Within r²SCAN+rVV10, the (11-20) facet of NiAgCu5 [#160] (slab thickness = 6.5 Å) is found to have an electronic DOS in a window of about ±0.2 eV centered on the Fermi energy of 0.421 states/eV per atom, a spin polarisation in the vicinity of the Fermi level of -23.79 % and a maximum local spin moment of 0.901 μB.

The (100) facet of ScAuAg [#129] (slab thickness = 7.0 Å) was studied in PBEsol, where its electronic DOS in a window of about ±0.2 eV centered on the Fermi energy equals 0.594 states/eV per atom.